Simulation summary

1. the reaction IrO(cod)* → Ir(cod)* + O* on Ir(111), cod: 1,5-cyclooctadiene: harmonic transition-state theory on RPBE//rev-vdW-DF2 log10 kf(200 °C) in s⁻¹ 13.0, log10 kf(300 °C) in s⁻¹ 13.0, log10 kf(400 °C) in s⁻¹ 13.0, log10 of the reverse rate constant in s⁻¹ at 300 °C, per site at unit coverages 9.4
2. monoclinic (P21/c) HfO2 with Y on 9.38% of the cation sites and P on 9.38% of the cation sites, stress-free, one quasi-random Hf26Y3P3O64 cell: r2SCAN+rVV10 mean static k value at fixed strain 17.4, smallest principal static relative permittivity, strain-clamped 15.0, middle principal static relative permittivity at fixed strain 15.8, largest principal static relative permittivity ε^S 21.3
3. a-InGaZnO (In:Ga:Zn = 3:2:1) with one O atom replaced by F, O site originally coordinated by Zn (2.01 Å) and two In (2.04 and 2.10 Å): r2SCAN meta-GGA (remark: a learned potential made the glass; not checked against measurements; one site in one model; in a larger cell the conduction band may take its electrons) (1+/1-) defect level below the bottom of the conduction band -0.83 eV
4. gas-phase ion-pair formation e⁻ + SiMe3(OH) → SiMe2(OH)⁺ + CH3⁻ + e⁻: ωB97M-V//ωB97X-D3(BJ) (remark: not checked against measurements) 0 K thermochemical limit for the reaction 10.01 eV
5. m-HfO₂, Ta at an interstitial site (Taᵢ), charge -2, spin 1/2, about C1 symmetry, nucleus: Hf with 7 O at 2.03 to 2.28 Å, 4.32 Å from the atom with the most spin: r2SCAN on HSE06 geometries (remark: hardly checked against measurements for such a metal; this charge is never the stable one; the orbital term is left out, and may be large; the isotropic part lacks core polarization) Hf-177 isotropic HFCC 14.2 MHz, axial hyperfine constant b of hafnium-177 with A∥ = a + 2b 0.42 MHz
6. symmetric TiN(001)/a-ZrO₂/TiN(001) capacitor structure, interface number 2: r2SCAN meta-GGA (remark: one small model of the interface; the same calculation in HSE06 failed its lab check) metal/oxide electron barrier height 0.61 eV
7. homogeneous gas reaction GaF₃ + SiH₃ → GaF₂ + SiH₃F (abstraction route): transition-state theory with Eckart tunneling on PW6B95-D3(BJ)//ωB97X-D3(BJ) (remark: overstated, as the saddle lies below the reactants) log10 of the bimolecular rate constant in cm³/(molecule·s) at 100 °C (high-pressure limit) -9.4, log10 of the bimolecular rate constant in cm³/(molecule·s) at 200 °C (high-pressure limit) -9.4, log10 of the bimolecular rate constant in cm³/(molecule·s) at 300 °C (high-pressure limit) -9.5, log10 of the bimolecular rate constant in cm³/(molecule·s) at 400 °C (high-pressure limit) -9.8
8. ZrCu2Zn in Fm-3m, r2SCAN structure: r2SCAN + Boltzmann transport with a constant mean free path (remark: not checked against measurements) orbital magnetoresistance with the field perpendicular to the current (three-axis average, field × mean free path = 100 T nm) 0.94 %, orbital magnetoresistance with the field perpendicular to the current (three-axis average, field × mean free path = 1000 T nm) 46 %, longitudinal orbital MR (three-axis average, field × mean free path = 100 T nm) 0.24 %, longitudinal orbital MR (three-axis average, field × mean free path = 1000 T nm) 5.2 %
9. gaseous PMe2(NHtBu): PBE0-D3(BJ) total dipole moment 1.40 D, E_HOMO -6.36 eV, computed HOMO-LUMO energy gap 6.13 eV, zero-point vibrational energy 561.8 kJ mol⁻¹, standard-state entropy at 298 K 431 J/(mol K), harmonic IR peak position of the most intense band 1263 cm⁻¹
10. the gas-phase dissociation Hf(NH2)(NMe2)2 → Hf(NMe2)2 + NH2: ωB97M-V//ωB97X-D3(BJ) (remark: not checked against measurements) BDE at 0 K 4.21 eV
11. SnO₂ (P42/mnm) at a substitutional Hf doping level of 5.7×10²⁰/cm³ (2.08% of Sn positions), neutral dopants arranged periodically, fixed undoped r2SCAN cell, without spin-orbit interaction: TASK on r2SCAN geometries (remark: not checked against measurements) impurity potential seen by electrons 1.07 eV from EC at a crystal momentum transfer of 0.57 Å⁻¹ (rms matrix element × V_cell) 65 eV Å³
12. Si(100)-(2×1), with one Cl on each dimer atom, SiH4 adsorbed, 1.18 nm² cell: transition-state theory on r2SCAN+rVV10 (remark: not checked against measurements) Arrhenius activation energy for molecular desorption (250 °C) 0.02 eV, log10 of the prefactor of molecular desorption in s⁻¹ at 250 °C 13.0, log10 of the first-order rate constant for molecular desorption in s⁻¹ at 150 °C 12.8, log10 of the first-order rate constant for molecular desorption in s⁻¹ at 250 °C 12.8, log10 of the first-order rate constant for molecular desorption in s⁻¹ at 350 °C 12.9, log10 of the first-order rate constant for molecular desorption in s⁻¹ at 450 °C 12.8